[PBE] TiNbRu2 [Fm-3m, #225], (110)-oriented surface, 6.6 Å thick film: mean distance to the nearest neighbour = 2.647 Å, distance between the film's outermost nuclei = 4.517 Å, shortest distance between two atoms = 2.579 Å
[PBEsol] PdNiGeSi [Pmn2_1, #31], (100)-oriented surface, 6.8 Å thick film: mean distance to the nearest neighbour = 2.319 Å, distance between the film's outermost nuclei = 5.210 Å, shortest distance between two atoms = 2.259 Å
[PBEsol] ordered Sc0.5Al0.5N [P4/mmm, #123], (110)-oriented surface, 4.3 Å thick film: mean distance to the nearest neighbour = 2.040 Å, distance between the film's outermost nuclei = 2.263 Å, shortest distance between two atoms = 1.932 Å
[PBEsol] PtPd2Ni3Si3 [Amm2, #38], (010)-oriented surface, 10.5 Å thick film: mean distance to the nearest neighbour = 2.325 Å, distance between the film's outermost nuclei = 9.137 Å, shortest distance between two atoms = 2.270 Å
[r2SCAN] antifluorite lithium sulfide [Fm-3m, #225], (110)-oriented surface, 6.0 Å thick film: mean distance to the nearest neighbour = 2.397 Å, distance between the film's outermost nuclei = 3.962 Å, shortest distance between two atoms = 2.380 Å
[PBE] CoCu2 [Fm-3m, #225], (111)-oriented surface, 16.0 Å thick film (remark: doubtful: the cells may differ in a second way, such as a distortion that only some of them made, so their differences needn't come from the stated change): mean distance to the nearest neighbour = 2.368 Å, distance between the film's outermost nuclei = 12.89 Å, shortest distance between two atoms = 2.341 Å
[PBE] ZnSiO3 [C2/m], (100) surface, 5.9 Å film: mean distance to the nearest neighbour = 1.730 Å, distance between the film's outermost nuclei = 5.922 Å, shortest distance between two atoms = 1.647 Å
[PBE+D3(BJ)] CdZnP2S6 [C2], sheet, 2 layers: mean distance to the nearest neighbour = 2.160 Å, height between the outermost atoms = 9.793 Å, mean spacing of the layers = 6.470 Å
[PBE] Heusler FeCo2Ge [Fm-3m], (110) surface, 6.1 Å film: mean distance to the nearest neighbour = 2.429 Å, distance between the film's outermost nuclei = 4.311 Å, shortest distance between two atoms = 2.389 Å
[PBEsol] CaCl2, (111) film, about 8 Å thick, with Br for the outermost Cl: mean distance to the nearest neighbour = 2.896 Å, height between the outermost atoms = 6.412 Å, distance from a replaced site to the nearest atom of the rest of the film = 3.009 Å
[PBEsol] tantalum carbide (TaC), (001) surface slab, thickness ~11 Å, V replacing the outermost Ta atoms: mean distance to the nearest neighbour = 2.095 Å, height between the outermost atoms = 8.759 Å, distance from a replaced site to the nearest atom of the rest of the film = 1.970 Å
[PBEsol] ordered W0.5Mo0.5Ge0.5Si1.5 [P4mm, #99], (110)-oriented surface, 4.6 Å thick film: mean distance to the nearest neighbour = 2.525 Å, distance between the film's outermost nuclei = 3.032 Å, shortest distance between two atoms = 2.490 Å
[PBEsol] L11 NiCu, (11-20)-oriented surface, 7.4 Å thick film: mean distance to the nearest neighbour = 2.397 Å, distance between the film's outermost nuclei = 6.143 Å, shortest distance between two atoms = 2.343 Å
[PBEsol] FeAl [Pm-3m], (110) surface, 10.1 Å film: mean distance to the nearest neighbour = 2.446 Å, distance between the film's outermost nuclei = 8.579 Å, shortest distance between two atoms = 2.384 Å
[r2SCAN] C2Si [P3m1, #156], (11-20)-oriented surface, 4.4 Å thick film: mean distance to the nearest neighbour = 1.636 Å, distance between the film's outermost nuclei = 3.260 Å, shortest distance between two atoms = 1.403 Å
[PBE] Si2CGe [P3m1, #156], (11-20)-oriented surface, 7.1 Å thick film: mean distance to the nearest neighbour = 2.004 Å, distance between the film's outermost nuclei = 6.569 Å, shortest distance between two atoms = 1.804 Å
[PBE] zinc-blende gallium antimonide, (110)-oriented surface, 13.2 Å thick film: mean distance to the nearest neighbour = 2.679 Å, distance between the film's outermost nuclei = 11.53 Å, shortest distance between two atoms = 2.662 Å
[PBEsol] PdSeS [P21/c], (001) surface, 11.4 Å film: mean distance to the nearest neighbour = 2.272 Å, distance between the film's outermost nuclei = 9.781 Å, shortest distance between two atoms = 2.071 Å
[r2SCAN+D3(BJ)] zirconium molybdate (ZrMo2O8) [P-3m1, #164], two-dimensional crystal, thickness of 2 layers: mean distance to the nearest neighbour = 1.783 Å, height between the outermost atoms = 12.95 Å, mean spacing of the layers = 6.021 Å
[PBEsol] ordered Cd0.4Hg0.6Se0.4Te0.6 [Imm2, #44], (100)-oriented surface, 9.0 Å thick film: mean distance to the nearest neighbour = 2.676 Å, distance between the film's outermost nuclei = 7.814 Å, shortest distance between two atoms = 2.583 Å
[PBEsol] CuAgBr2 [R3m, #160], (11-20)-oriented surface, 6.1 Å thick film: mean distance to the nearest neighbour = 2.440 Å, distance between the film's outermost nuclei = 4.885 Å, shortest distance between two atoms = 2.287 Å
[PBE+D3(BJ)] ScSbSeTe2 [Cm], sheet, 2 layers: mean distance to the nearest neighbour = 2.879 Å, height between the outermost atoms = 16.79 Å, mean spacing of the layers = 9.899 Å
[PBE] HfZrVN3 [P3m1], (11-20) surface, 7.9 Å film (remark: doubtful): mean distance to the nearest neighbour = 2.060 Å, distance between the film's outermost nuclei = 6.330 Å, shortest distance between two atoms = 1.904 Å
[PBE] GaInN2 [R-3m], (11-20) surface, 7.9 Å film: mean distance to the nearest neighbour = 2.111 Å, distance between the film's outermost nuclei = 6.655 Å, shortest distance between two atoms = 2.039 Å
[PBEsol] delafossite CuRhO2 [R-3m], (10-10) surface, 5.3 Å film: mean distance to the nearest neighbour = 1.840 Å, distance between the film's outermost nuclei = 4.771 Å, shortest distance between two atoms = 1.754 Å
[PBEsol] FeCoPt2 [Pmmm, #47], (110)-oriented surface, 6.5 Å thick film: mean distance to the nearest neighbour = 2.580 Å, distance between the film's outermost nuclei = 4.268 Å, shortest distance between two atoms = 2.566 Å
[PBE] Si7C, sheet: mean distance to the nearest neighbour = 2.022 Å, height between the outermost atoms = 0.000 Å, lattice constant a = 7.387 Å, mean distance from C to its 3 nearest neighbours = 1.864 Å, mean distance from Si to its 3 nearest neighbours = 2.180 Å
[PBEsol] IrCuAl4 [I422, #97], (100)-oriented surface, 12.1 Å thick film: mean distance to the nearest neighbour = 2.490 Å, distance between the film's outermost nuclei = 10.80 Å, shortest distance between two atoms = 2.437 Å
[PBE] palladium monosilicide (PdSi) [P2_13, #198], (001)-oriented surface, 4.9 Å thick film: mean distance to the nearest neighbour = 2.486 Å, distance between the film's outermost nuclei = 3.027 Å, shortest distance between two atoms = 2.467 Å
[PBE] InGaBAs3 [P3m1, #156], (11-20)-oriented surface, 7.9 Å thick film: mean distance to the nearest neighbour = 2.292 Å, distance between the film's outermost nuclei = 6.960 Å, shortest distance between two atoms = 2.043 Å
[PBEsol] CuGaSSe [Cc, #9], (010)-oriented surface, 7.7 Å thick film: mean distance to the nearest neighbour = 2.277 Å, distance between the film's outermost nuclei = 6.405 Å, shortest distance between two atoms = 2.193 Å
[PBEsol] antimony (Sb), (0001) surface slab, thickness ~7 Å, As replacing the outermost Sb atoms: mean distance to the nearest neighbour = 2.812 Å, height between the outermost atoms = 4.795 Å, distance from a replaced site to the nearest atom of the rest of the film = 2.812 Å